the study of a defect (r²SCAN+rVV10, against HSE06's band edges) gives interstitial H in W3TeSe5 in Cmc21 a defect formation energy at mid-gap under the most favorable growth conditions of 1.49 eV. the study of a defect (r²SCAN, against HSE06's band edges) predicts that H in an interstitial position in Ca2SnGeTe4 in R-3m, No. 166 has a defect formation energy at mid-gap under the most favorable growth conditions of 1.29 eV.